Calculated properties

With r2SCAN, we obtain for CaGa$_{4}$O$_{7}$ (Pmn2$_{1}$, #31) an elastic constant (C44) of 5.8 GPa, an elastic constant (C55) of 9.6 GPa and an elastic constant (C66) of 8.9 GPa. With r2SCAN, we obtain for Zn2GeS4 (I-42m) an elastic constant (C11) of 69.7 GPa, an elastic constant (C12) of 26.8 GPa, an elastic constant (C13) of 41.6 GPa, an elastic constant (C33) of 73.5 GPa, an elastic constant (C44) of 42.7 GPa and an elastic constant (C66) of 32.5 GPa. With r2SCAN and HSE06, we obtain for MgCr$_{2}$SnSe$_{6}$ (R3, #146) an elastic constant (C11) of 124 GPa, an elastic constant (C12) of 49.1 GPa, an elastic constant (C13) of 48.1 GPa, an elastic constant (C33) of 109 GPa, an elastic constant (C44) of 42.3 GPa and an elastic constant (C14) of -5.7 GPa. Calculations on CuV3O8 (Cm) with PBEsol+U yield an elastic constant (C11) of 168 GPa, an elastic constant (C12) of 122 GPa, an elastic constant (C13) of 45.1 GPa, an elastic constant (C22) of 202 GPa, an elastic constant (C23) of 30.4 GPa and an elastic constant (C33) of 25.2 GPa. Calculations on BaSrTeS (R3m, #160) with r2SCAN+rVV10 and r2SCAN yield an elastic constant (C11) of 70.2 GPa, an elastic constant (C12) of 22.6 GPa, an elastic constant (C13) of 29.6 GPa, an elastic constant (C33) of 65.1 GPa, an elastic constant (C44) of 33.7 GPa and an elastic constant (C14) of 10.3 GPa. With r2SCAN, we obtain for Zn$_{2}$GaPN$_{4}$ (I$\bar{4}$, #82) an elastic constant (C11) of 298 GPa, an elastic constant (C12) of 141 GPa, an elastic constant (C13) of 160 GPa, an elastic constant (C33) of 285 GPa, an elastic constant (C44) of 155 GPa and an elastic constant (C66) of 138 GPa. With r2SCAN+U and HSE06, we obtain for RbVO(PO4) (P212121) an elastic constant (C44) of 24.6 GPa, an elastic constant (C55) of 20.7 GPa and an elastic constant (C66) of 21.1 GPa. With r2SCAN, we obtain for La$_{6}$MgSn$_{2}$S$_{14}$ (P3, #143) an elastic constant (C15) of 1.4 GPa. With r2SCAN, we obtain for ZnBeSe$_{2}$ (I$\bar{4}$2d, #122) an elastic constant (C11) of 111 GPa, an elastic constant (C12) of 54.1 GPa, an elastic constant (C13) of 53.6 GPa, an elastic constant (C33) of 106 GPa, an elastic constant (C44) of 53.8 GPa and an elastic constant (C66) of 54.3 GPa. With r2SCAN+rVV10 and r2SCAN, we obtain for GeO (Pca2$_{1}$, #29) an elastic constant (C44) of 14.9 GPa, an elastic constant (C55) of 42.1 GPa and an elastic constant (C66) of 7.3 GPa. With r2SCAN, we obtain for CdBeS$_{2}$ (I$\bar{4}$2d, #122) an elastic constant (C11) of 117 GPa, an elastic constant (C12) of 62.3 GPa, an elastic constant (C13) of 61.5 GPa, an elastic constant (C33) of 91.5 GPa, an elastic constant (C44) of 47.3 GPa and an elastic constant (C66) of 46.1 GPa. With r2SCAN, we obtain for CdZnS$_{2}$ (I$\bar{4}$2d, #122) an elastic constant (C11) of 90.3 GPa, an elastic constant (C12) of 59.9 GPa, an elastic constant (C13) of 59.4 GPa, an elastic constant (C33) of 84.6 GPa, an elastic constant (C44) of 35.9 GPa and an elastic constant (C66) of 35.2 GPa.